crystal  system  theory  remark  result
clean Co(0001)  surface Co atom (bonded to H and 9 Co, and to Si of the adsorbate; 0.1 Å above the adsorbate-free surface's top heavy atom; one of 3 alike) beside reacted SiH3(NiPr2) (split into C6H15NSi (on Co) and 2 × H (on Co)), coverage 1.19 per nm²  RPBE ΔSCF on r2SCAN+rVV10 geometries  its lab check passed, but had no case like this; its calibration, in a metal, may not carry over; other products may be lower; about the mean of a spin-split line  Fermi-referenced Co 2p3/2 XPS binding energy calibrated to a single measured peak 778.29 eV
clean CoSi2(111) with the surface stacking sequence Si/Co/Si  surface Co atom (bonded to 6 Si, and to N of the adsorbate; 0.5 Å below the adsorbate-free surface's top heavy atom; one of 2 alike) beside reacted NF3 (split into N (on Co and Si) and 3 × F (on Si)), coverage 0.91 per nm²  r2SCAN ΔSCF on r2SCAN+rVV10 geometries  its lab check passed, but had no case like this; its calibration, in a metal, may not carry over; other products may be lower  Fermi-referenced Co 2p3/2 XPS binding energy calibrated to a single measured peak 778.17 eV
clean Rh(111)  Co atom (in C10H10Co2O4; bonded to 4 C, and to 3 Rh of the surface) of reacted dicobalt hexacarbonyl tert-butylacetylene (split into C10H10Co2O4 (on Rh) and 2 × CO (on Rh)), coverage 1.01 per nm²  RPBE ΔSCF on r2SCAN+rVV10 geometries  its lab check passed, but had no case like this; its calibration, in a metal, may not carry over; other products may be lower; less sure for a transition metal in a compound  Fermi-referenced Co 2p3/2 XPS binding energy calibrated to a single measured peak 778.82 eV
clean Ir(111)  Co atom (bonded to 7 C, and to 2 Ir of the surface) of intact adsorbed CoCp(CO)2, coverage 0.98 per nm²  PBEsol ΔSCF on r2SCAN+rVV10 geometries  its lab check passed, but had no case like this; partly dissociated, with a bond stretched by over 18%; its calibration, in a metal, may not carry over; at best metastable, as a reacted form is lower; less sure for a transition metal in a compound  Fermi-referenced Co 2p3/2 XPS binding energy calibrated to a single measured peak 778.90 eV
Ru(0001), with a quarter layer of O in hcp hollows (2×2)  Co atom (bonded to 10 C) of intact adsorbed CoCp2, coverage 0.99 per nm²  RPBE ΔSCF on r2SCAN+rVV10 geometries  its lab check passed, but had no case like this; its calibration, in a metal, may not carry over; less sure for a transition metal in a compound  Fermi-referenced Co 2p3/2 XPS binding energy calibrated to a single measured peak 779.47 eV
gaseous tris(acetylacetonato)cobalt (Co(acac)3)  Co atom (bonded to 6 O), isolated molecule  r2SCAN ΔSCF on r2SCAN+rVV10 geometries  its calibration, in a metal, may not carry over; functionals disagree widely; less sure for a transition metal in a compound  Co 2p3/2 ionization potential (IP, relative to vacuum, aligned to one experimental line) 786.63 eV
clean RuAl(110) slab  Co atom (bonded to 5 C and Co, and to 2 Al and Ru of the surface) of intact adsorbed dicobalt hexacarbonyl tert-butylacetylene, coverage 1.00 per nm²  RPBE ΔSCF on r2SCAN+rVV10 geometries  its lab check passed, but had no case like this; its calibration, in a metal, may not carry over; at best metastable, as a reacted form is lower; less sure for a transition metal in a compound  Fermi-referenced Co 2p3/2 XPS binding energy calibrated to a single measured peak 779.14 eV